DFT-PBEsol run on monoclinic LaTi2ScO6 (Cm, #8) finished: average nearest-neighbor distance at the 2-coordinate Sc site = 2.096 Å